Computed values

According to DFT-HSE06, Pb2ZnWO6 [Fm-3m] has a calculated smallest direct gap of 3.916 eV.